| formula | space group | method | energy relative to the composition-weighted average of ZnAlAsSe and ZnAlSbSe in their R3m forms [meV/atom] |
|---|---|---|---|
| Zn3Al3Sb2AsSe3 | Cm | HSE06 | 1.423 |